First-principles data

According to HSE06, V_O defect in the interface region of GeO₂ on Ge(111) (0.6 Å into the amorphous GeO2 from interface 1, at a site bonded to 2 Ge) (remark: one site in one model; one charge is only metastable; this method missed its lab check) has a transition level above valence band of Ge (+1/0) of -1.29 eV, a transition level below conduction band of Ge (+1/0) of 1.95 eV, a transition level above valence band of amorphous GeO2 (+1/0) of 2.03 eV, a transition level below conduction band of amorphous GeO2 (+1/0) of 3.16 eV, a transition level above valence band of Ge (0/-1) of 1.05 eV and a transition level below conduction band of Ge (0/-1) of -0.38 eV.